First-principles data

Ni2BrCl3 [P-1, No. 2], ordered P-1 structure with 43% unlike-atom pairs by hybrid DFT (HSE06) (remark: doubtful: it includes the strain energy of another functional's geometry) -> E − E(P1 order, 50% unlike pairs) -0.389 meV atom⁻¹
FrCs3H4O4 [Cm, No. 8] by PET-MAD-S 1.6 (machine-learned potential) -> E − E(P1 order, 50% unlike pairs) 4.018 meV atom⁻¹